formula, case, theory, remark, "segregation energy relative to the film centre, negative if favourable [eV per Zn]"
"free-standing TiO2(110) thin film (rutile, P42/mnm, 6 cation layers)", "2×1 cell, bare, 1 Zn and 1 V_O per 38 Å² cell with Zn substituted for Ti, dopants in the outermost cation layer", PBEsol on r2SCAN+rVV10 geometries, the same calculation in r2SCAN+rVV10 missed its lab check, -0.265